DFT results

Compound	Space group	System	Method	Remark	Calculated band gap Eg [eV]
Zn4S2SeTe	P1	P1 atomic arrangement with 50% mixed pairs	HSE03	-	1.59
HgCdSe2	P-4m2	external pressure of 1 GPa	B3LYP	-	1.06
AlGa3Sb4	Pm	-	DFT-PBEsol	doubtful: the gap is so narrow that the bands may be crossed or inverted	0.10
Ge2Si3C5	Cm	-	PBE0@PBE	-	2.96
InGa2P3	Imm2	at 8 GPa	PBE0@PBE	-	2.63
Sr2TiSnO6	P4/mmm	-	DFT-PBEsol	-	1.96
TiCuKN2	P-4m2	+0.5% (001) biaxial strain	PBE0	-	2.72
HfWSi2	Pmc21	-	DFT-PBEsol	-	0.00